Computed values

- densified vitreous SiO$_2$, one N2 molecule, transition state with closest guest–host pair N···O at 2.38 Å, in one cell's bottleneck, bounded by a ring of 7 Si plus 7 O and centred 1.85 Å from the nearest atom of the glass without the guest: r²SCAN+rVV10 (remark: the glass is a bond-switching model) net Bader charge on the molecule -0.05 e, guest molecule bond length 1.111 angstrom, maximum atomic displacement of the glass 0.57 angstrom, host strain energy 1.19 eV